Compound & Case & Functional & Remark & Change in average atomic-site electrostatic potential from layer 4 to layer 5 (numbered from the bottom up) [mV] & Transferred electron density Δn from layer 4 (lower) to layer 5 (upper) [×10¹² cm⁻²] & Change in average atomic-site electrostatic potential from layer 5 to layer 6 (numbered from the bottom up) [mV] & Transferred electron density Δn from layer 5 (lower) to layer 6 (upper) [×10¹² cm⁻²] \\
\hline
a 6-layer stack of WS2 in AbA BcB CaC AbA CaC BcB stacking & sites lettered from the bottom, anions in capitals & r²SCAN+rVV10 & not checked against measurements & 54.4 & -1.72 & 46.5 & -1.64 \\